DFT results

compound & space group & method & energy of mixing from YCuS2 and YCuTe2 in the P3m1 structure [meV/atom] \\
\hline
monoclinic Cu$_2$Y$_2$Te$_3$S & Cm & BLYP & 46.06 \\